DFT results

Within PBE+D3(BJ), hexagonal ordered InSe₀.₅S₀.₅ (P-6m2) (P-6m2 atomic arrangement with 33% mixed pairs) is found to have an atomic volume of 28 A^3/atom.
RhIrO4 (Cmmm) (-1% biaxial strain in the (100) plane) was studied in DFT-PBE, where its atomic volume equals 11 A^3/atom.